According to HSE06, an O vacancy with added H near the interface of amorphous Al2O3 on amorphous InGaZnO4 (2.0 Å into the amorphous Al2O3 from interface 1) (remark: one site in one model; the passivant doesn't stay bonded at the defect; its depth differs with its charge; this method missed its lab check) has a 27Al isotropic hyperfine interaction at the main spin-bearing atom, charge state +2 of 286.0 MHz.
According to HSE06, missing O atom near the interface of amorphous Al2O3 with amorphous In3GaZn2O8 (d = 4.2 Å from interface 1 into a-Al2O3, local coordination 3 × Al) (remark: one site in one model; this method missed its lab check) has a 27Al isotropic hyperfine interaction at the main spin-bearing atom, charge state +1 of 168.1 MHz.
At the HSE06 level, H interstitial near the amorphous Al2O3/amorphous SiO2 interface (d = 4.9 Å from interface 2 into a-Al2O3, bonding: 1 O (q = +1), 2 Al (q = -1)) (remark: one site in one model; the H stays a proton, with its electrons on the stack's own atoms; this method missed its lab check) shows a 27Al isotropic hyperfine interaction at the main spin-bearing atom, charge state 0 of 456.0 MHz.
At the HSE06 level, oxygen vacancy near the interface of (0001)-oriented GaN with Al2O3 (2.9 Å into amorphous Al2O3 from interface 2 (N face, (000-1), of GaN), site bonded to 3 Al) (remark: one site in one model; this method missed its lab check) shows a 27Al isotropic hyperfine interaction at the main spin-bearing atom, charge state +1 of 415.2 MHz.